Calculated properties

C₁₄H₁₂O₈S₄ in No. 2, +2.4% strain applied along the [100] axis by DFT (LDA) → orientationally averaged effective hole mass (harmonic average) 2.267 mₑ
Ga₂B₂P₃Sb in No. 160, under biaxial strain of +4.5% in the (0001) plane by TASK → orientationally averaged effective hole mass (harmonic average) 0.188 mₑ
SrCdGe₂As₄ in No. 1 by DFT (r2SCAN) → orientationally averaged effective hole mass (harmonic average) 0.622 mₑ
Kr in No. 225, at a pressure of 1.5 GPa by revTPSS (remark: doubtful) → orientationally averaged effective hole mass (harmonic average) 1.621 mₑ
Tl₂GeSe₃ in No. 2, under biaxial strain of -1.5% in the (001) plane by DFT-PBEsol (remark: doubtful) → orientationally averaged effective hole mass (harmonic average) 0.770 mₑ
SiSb₄Se₇ in No. 164 by DFT (r2SCAN) (remark: doubtful: the gap is so narrow that the bands may be inverted) → orientationally averaged effective hole mass (harmonic average) 0.180 mₑ
CsNa2Sb in Fm-3m by DFT (r2SCAN) → orientationally averaged effective hole mass (harmonic average) 0.292 mₑ, polycrystalline shear modulus in the Voigt-Reuss-Hill approximation 8.76 GPa, Young's modulus (Voigt–Reuss–Hill average) 22.80 GPa, C11 40.71 GPa, C12 8.38 GPa
C₁₄H₁₄Cl₂N₂O₄Pt in No. 15, at a pressure of 3 GPa by r²SCAN+D3(BJ) (remark: doubtful) → orientationally averaged effective hole mass (harmonic average) 7.374 mₑ
KLiWO₄ in No. 82 by hybrid DFT (HSE06) (remark: doubtful) → orientationally averaged effective hole mass (harmonic average) 5.626 mₑ
Cs₂PbClI₃ in No. 71 by DFT (r2SCAN) → orientationally averaged effective hole mass (harmonic average) 0.328 mₑ
Y₂O₂Te in No. 139, under biaxial strain of +2% in the (110) plane by vdW-DF-cx → orientationally averaged effective hole mass (harmonic average) 0.423 mₑ, energy relative to the unstrained structure 7.572 meV per atom, average in-plane stress (σxx + σyy)/2 (tensile > 0) 3.309 GPa
ordered Bi₂Te₂Se₀.₅S₀.₅ in No. 10, -2.25% strain applied along the [010] axis by rev-vdW-DF2 (remark: doubtful: the gap is so narrow that the bands may be inverted) → orientationally averaged effective hole mass (harmonic average) 0.097 mₑ
15R-SiC in R3m, +0.8% uniaxial strain along [1-100] by DFT-PBEsol → orientationally averaged effective hole mass (harmonic average) 0.616 mₑ, energy relative to the unstrained structure 0.939 meV per atom, uniaxial stress σ (positive in tension) 3.688 GPa [experiment: unstrained SiC (α, hexagonal, P63mc): hole mass 1 m_e]
ordered Ba₀.₅Sr₀.₅TiO₃ in No. 99 by DFT-PBEsol (remark: doubtful) → orientationally averaged effective hole mass (harmonic average) 1.176 mₑ
MgAlInSiO₆ in No. 146 by DFT (r2SCAN) → orientationally averaged effective hole mass (harmonic average) 2.086 mₑ
Rb2KAg3Sb2 in R-3m, -2% biaxial strain in the (10-10) plane by DFT-PBEsol (remark: doubtful) → orientationally averaged effective hole mass (harmonic average) 0.555 mₑ
Tl₂TeCl₄Br₂ in No. 139 by OFR2 → orientationally averaged effective hole mass (harmonic average) 2.176 mₑ
BiNbO₄ in No. 36, -2% strain applied along the [100] axis by DFT (r2SCAN) → orientationally averaged effective hole mass (harmonic average) 1.616 mₑ, energy relative to the unstrained structure 4.981 meV per atom, uniaxial stress σ (positive in tension) -5.553 GPa
ordered Mg₀.₅Zn₀.₅Se₀.₇₅Te₀.₂₅ in No. 5 by DFT (r2SCAN) → orientationally averaged effective hole mass (harmonic average) 0.402 mₑ
CdI2-type NiO₂, uniaxial [0001] strain of +3%, laterally clamped by r²SCAN+D3(BJ) → orientationally averaged effective hole mass (harmonic average) 3.419 mₑ, energy relative to the unstrained structure 0.916 meV per atom, uniaxial stress σ (positive in tension) 0.930 GPa
CaGe₄O₉ in No. 5 by DFT-PBEsol (remark: doubtful) → orientationally averaged effective hole mass (harmonic average) 3.906 mₑ
ZrTiO4 in Pmmm, +1.2% uniaxial strain along [010] by rSCAN → orientationally averaged effective hole mass (harmonic average) 2.370 mₑ
ordered In₀.₁₂₅Ga₀.₁₂₅Al₀.₇₅As in No. 8 by optPBE-vdW → orientationally averaged effective hole mass (harmonic average) 0.229 mₑ
C₁₀H₁₀F₆IN₂P in No. 12, under biaxial strain of -1% in the (100) plane by r²SCAN+D4 (remark: doubtful) → orientationally averaged effective hole mass (harmonic average) 1.709 mₑ